1. initially bare rutile-phase SnO2(110) with O replaced by F (2 F per O) at an areal density of 0.8 O nm⁻², 1.29 nm^2 surface supercell: rev-vdW-DF2//r2SCAN+rVV10 (remark: sensitive to the slab's thickness) shift of the vacuum level from the unmodified surface, relative to the potential deep in the slab 0.30 eV
2. a rearranged form of hydroxylated tetragonal SrTiO3(001), SrO-ended, with OH that bridge two Sr and lattice OH, after adsorbing 0.8 HCl per nm², 1.21 nm² cell: HSE06//r2SCAN+rVV10 (remark: a rebuilt layer, which a real surface needn't reach) shift of the vacuum level from the unmodified surface, relative to the potential deep in the slab 0.53 eV
3. H-terminated Ge(111) (one H per top Ge) with 1.6 O per nm² adsorbed, 1.25 nm^2 surface supercell: RPBE//r2SCAN+rVV10 (remark: r2SCAN+rVV10 missed its lab check on level shifts) shift of the vacuum level from the unmodified surface, relative to the potential deep in the slab 0.13 eV
4. rearranged bare (010) surface of β-Ga2O3 after fluorine replaces 7.3 oxygen atoms per square nanometer in a ratio of 2 F to one O, 1.37 nm^2 surface supercell: HSE06//r2SCAN+rVV10 (remark: a rebuilt layer, which a real surface needn't reach) shift of the vacuum level from the unmodified surface, relative to the potential deep in the slab 0.79 eV